DFT results

According to r²SCAN, yttrium selenate(100) in Pbcn has an ionization energy of 7.83 eV.
According to r²SCAN, the (0001) surface of FeGaTeO6 in P-31c has an ionization energy of 8.65 eV.
According to r2SCAN+U, W2MnLi2O8(1-21) in P-1 has an ionization energy of 6.30 eV.
At the r²SCAN level, Ag2SiS3(001) in P21/c shows an ionization energy of 5.74 eV.